Computed values

1. Ga4N3P, (11-20) film, about 8 Å thick (on the ordered crystal's own axes), with As for the outermost P: DFT-HSE06 calculated electronic band gap 1.26 eV
2. Nb2W3Mo4 in P-3m1: DFT-PBEsol calculated electronic band gap 0.00 eV